DFT results

| compound | space group | case | method | remark | result |
|---|---|---|---|---|---|
| RbAsS2 | Cc | -1% biaxial strain in the (010) plane | r²SCAN | without LO-TO splitting | top optical phonon 440 cm-1 |
| NbNi2Ga | P4/mmm | - | GGA-PBEsol | - | energy of formation -0.34 eV/atom |
| silicon | C2/m, #12 | +1.5% biaxial strain in the (001) plane | SCC-DFTB (tight binding) | - | energy relative to the unstrained cell 4.866 meV/atom; mean in-plane stress, positive in tension 2.419 GPa |
| silver metaborate | I-42d, #122 | - | r²SCAN | without LO-TO splitting | top optical phonon 964 cm-1 |
| F3 Li2 Na1 | I4/mmm, #139 | - | r2SCAN-L | - | hole mass (harmonic mean over directions) 2.010 m_e |
| h-boron nitride | - | +3.6% shear strain between [11-20] and [0001] | DFT-LDA | - | lowest optical phonon at the zone centre (negative if imaginary) 50.34 cm⁻¹ |
| Nb1 O6 Rb2 Ta1 | Amm2, #38 | - | SOGGA | - | mean electron mass 0.47 m_e |
| In1 Sb1 Sn1 | P3m1, #156 | +1.5% uniaxial strain along [0001] | r²SCAN | - | lowest optical phonon at the zone centre (negative if imaginary) 73.37 cm⁻¹ |
| Cr7 Mo1 | I4/mmm, #139 | - | PBEsol+SOC | - | density of states within about 0.2 eV of the Fermi level 0.748 states/eV per atom |
| Ga2 Ni2 Pb1 | P-3m1, #164 | - | HSE | - | density of states within about 0.2 eV of the Fermi level 0.184 states/eV per atom; shear modulus (Hill average) 31.07 GPa; Young's modulus (Hill average) 84.88 GPa; elastic constant C11 132.9 GPa; elastic constant C12 92.20 GPa; elastic constant C13 72.42 GPa |
| I1 La1 Na2 O6 | R-3, #148 | -2% biaxial strain in the (11-20) plane | HSE06+BSE | doubtful | binding energy of the lowest direct exciton 1.660 eV; refractive index at 589 nm with excitons 1.907 |
| Na2PtI6 | R-3 | +1.5% uniaxial strain along [11-20] | rVV10 | - | computed band gap 0.82 eV |
| Hg2Zn3S5 | R3m | - | r²SCAN | - | computed smallest direct gap 0.705 eV |
| Bi1 Nb1 Os1 | F-43m, #216 | - | PET-OMat-S (machine-learned potential) | - | volume 21.5 Å³/atom |
| Sn1 Zr2 | I4/mcm, #140 | - | optB86b-vdW | - | density of states within about 0.2 eV of the Fermi level 0.540 states/eV per atom |
| SrLaAu2P2 | P-3m1 | -1.2% uniaxial strain along [11-20] | optB88-vdW | - | computed band gap 0.00 eV |